Q: What does HSE06 hybrid DFT give for LiSrP in No. 187?
A: The computed bandgap is 1.44 eV.

Task: estimate the r2SCAN+D3(BJ) result for In4SeS3 in No. 8 (+0.5% (100) biaxial strain).
Answer: lowest zone-centre optic mode frequency (negative when imaginary) 45.87 cm⁻¹

Q: What does DFT (PBEsol) give for Zn5Se2Te3 in I-4m2?
A: The volume is 25.6 Å³/atom.

Task: estimate the r2SCAN meta-GGA result for Ti3MoSi2 in No. 42.
Answer: E_f -0.67 eV/atom

Q: What does HSE06 hybrid DFT give for KCl3 in R-3m (remark: doubtful: two programs disagree under PBEsol)?
A: The a is 5.086 angstrom and the lattice parameter c is 21.35 angstrom.

Task: estimate the PET-OMAD-S (machine-learned potential) result for SrCd3C4N8 in No. 166.
Answer: mean phonon thermal conductivity κ_ph at a temperature of 300 K 2.723 W/m-K, lattice thermal conductivity perpendicular to the c axis at room temperature 2.582 W/m-K, c-axis lattice thermal conductivity at room temperature 3.004 W/m-K and mean κ_lat of the monoisotopic crystal at room temperature 2.730 W/m-K

Q: What does TM give for 2H-barium nickelate (-0.75% (10-10) biaxial strain)?
A: The computed minimum direct band gap is 1.500 eV.

Task: estimate the optB88-vdW result for Mo3S4Se2 in No. 8 (at the lattice parameters of Hf3S4Se2).
Answer: electronic density of states near the Fermi level (within about 0.2 eV) 0.717 states/eV per atom, spin polarization near the Fermi level 15.88 % and max. atomic spin moment m_s 0.927 μB

Q: What does HSE06 hybrid DFT give for TlScTe2 in No. 160 (remark: without LO-TO splitting)?
A: The highest-frequency Γ mode without LO–TO splitting is 242 cm⁻¹.

Q: What does OFR2 give for B3AlP3As in Amm2 (at 1.5 GPa)?
A: The volume is 14.2 Å³/atom.

Q: What does r2SCAN meta-GGA give for CoAuSn in I4/mmm?
A: The electronic density of states near the Fermi level (within about 0.2 eV) is 0.680 states/eV per atom.

Task: estimate the PET-OMat-S (machine-learned potential) result for Cd4S3Se in No. 8.
Answer: lowest zone-centre optic mode frequency (negative when imaginary) 38.84 cm⁻¹